Computed values

NbV2O7 (Pa-3) by r²SCAN+U → nearest neighbours (V–O) 1.72 Å, nearest neighbours (Nb–O) 1.98 Å
nickel arsenide sulfide (P213) by r²SCAN → nearest neighbours (As–S) 2.30 Å, nearest neighbours (Ni–S) 2.35 Å
Sr-Ca-Rh compound Sr2CaRh (Cmcm) by r²SCAN+rVV10 → nearest neighbours (Ca–Rh) 2.82 Å, nearest neighbours (Sr–Rh) 3.13 Å
silver(I) dicyanamide (P3121) by r²SCAN+rVV10 → nearest neighbours (C–N) 1.17 Å, nearest neighbours (Ag–N) 2.06 Å
C15 HfNi2 (Fd-3m) by r²SCAN → nearest neighbours (Ni–Ni) 2.43 Å, nearest neighbours (Hf–Ni) 2.85 Å
filled skutterudite EuFe4P12 by r²SCAN → nearest neighbours (Fe–P) 2.25 Å, nearest neighbours (Eu–P) 2.98 Å
yttrium uranium selenide (YUSe4) (C2/m) by r²SCAN+rVV10 → nearest neighbours (U–Se) 2.72 Å, nearest neighbours (Y–Se) 2.86 Å
PtSe2F (P-1) by r²SCAN+rVV10 → nearest neighbours (Se–F) 1.85 Å, nearest neighbours (Pt–Se) 2.46 Å
C49 titanium disilicide (Cmcm) by r²SCAN → nearest neighbours (Si–Si) 2.38 Å, nearest neighbours (Ti–Si) 2.58 Å
BaFe2(P2O7)F2 (Pmmn) by r²SCAN+U → nearest neighbours (P–O) 1.52 Å, nearest neighbours (Fe–O) 2.03 Å, nearest neighbours (Fe–F) 2.27 Å, nearest neighbours (Ba–O) 2.72 Å
HLuS2 (Cmc21) by r²SCAN+rVV10 → nearest neighbours (H–S) 1.35 Å, nearest neighbours (Lu–S) 2.64 Å
O9Se2V2 (P21/c) by r²SCAN+rVV10 → nearest neighbours (V–O) 1.57 Å, nearest neighbours (Se–O) 1.70 Å